DFT results

[r²SCAN+rVV10] Ba2Bi2O2Te3 (space group C2/m) (remark: without LO-TO splitting): highest Γ-point phonon frequency = 509 cm-1
[r²SCAN+U] Sr2MnSbO6 (space group #87): volume per atom = 12.5 Å³ per atom